Simulation summary

Task: estimate the AM05 result for tetragonal Ge4Mo3Si4W in #107 (remark: doubtful: it includes the strain energy of another functional's geometry).
Answer: formation energy -0.39 eV per atom

Task: estimate the DFT-PBE result for monoclinic GeHf2N8Si3 in #6 (remark: doubtful).
Answer: formation energy -0.91 eV per atom